Simulation summary

When cubic indium(III) nitride (space group F-43m, No. 216) is calculated with PET-OMAD-S (machine-learned potential), the bulk modulus is 131 GPa. In the lab, InN (wurtzite, P63mc) shows a bulk modulus of 140 GPa (X-ray).